formula, space group, system, method, result
BaK2N8V4, "P4mm, No. 99", -, r2SCAN, calculated density 3.81 g/cm3; E_coh 5.02 eV atom⁻¹; density of states at the Fermi energy 0.019 per eV per atom
hexagonal Gd2O3, -, -, r2SCAN, net spin moment 0.00 μ_B/atom
LaO4Ta, "I4_1/a, No. 88", -, r2SCAN, calculated lowest direct bandgap 5.32 eV
KGaGeTe4, I-4, -, r2SCAN, calculated lowest direct bandgap 1.46 eV
Li2Sr3Rh7, R-3m, -, r2SCAN, E_form -0.22 eV atom⁻¹
Co2SiV, "F-43m, No. 216", -, r2SCAN, volume per atom 11.5 A^3/atom
YNi2Ir3, P6/mmm, "(11-21) surface, no spin", r2SCAN, surface energy γ 2.23 J/m^2
TlCo2S2, I4/mmm, no spin, r2SCAN, calculated density 7.25 g/cm3; E_coh 3.77 eV atom⁻¹; density of states at the Fermi energy 1.623 per eV per atom